Simulation summary

Task: estimate the vdW-DF3-opt1 result for the (100) surface of BaZrIr (P4/nmm) (11.7 Å film).
Answer: E_vac − EF 2.97 eV

Task: estimate the HSE result for hexagonal Mn6Ge2P(10-10) (P-62m, #189) (slab thickness = 5.5 Å).
Answer: E_vac − EF 4.17 eV

Q: What does HSE give for cubic UGe3(1 1 1) (Pm-3m, #221) (slab thickness = 4.8 Å)?
A: The E_vac − EF is 3.96 eV.

Q: What does HSE give for tetragonal MgW4Ir5(1 1 0) (P4/mmm, #123) (slab thickness = 5.9 Å)?
A: The E_vac − EF is 4.77 eV.

Task: estimate the rVV10 result for orthorhombic Sc3NiZn2(0 1 0) (Cmmm, #65) (slab thickness = 20.6 Å).
Answer: E_vac − EF 4.10 eV

Q: What does DFT-LDA give for the (100) surface of BaCuSn (P4/nmm) (7.0 Å film)?
A: The E_vac − EF is 2.44 eV.

Task: estimate the r2SCAN+D3(BJ)+SOC result for rhombohedral Hf2NbMoC4(11-20) (R3m, #160) (slab thickness = 4.8 Å).
Answer: E_vac − EF 3.83 eV

Task: estimate the r²SCAN result for hexagonal BaGaAl(11-20) (P-6m2, #187) (slab thickness = 13.3 Å).
Answer: E_vac − EF 3.16 eV